{"formula": "α-cristobalite SiO2(101) with 4.9 single silanols per nm²", "case": "C atom (in a molecule with no bond to the surface; bonded to H, 2 C and Ru; one of 10 alike) of intact adsorbed RuCp2, coverage 0.61 per nm²", "xc": "r2SCAN+rVV10", "d(C–H) [Å]": 1.08, "C-C bond distance [Å]": 1.43, "d(C–Ru) [Å]": 2.17, "height z (z = 0 at the top heavy atom of the adsorbate-free surface) [Å]": 3.9}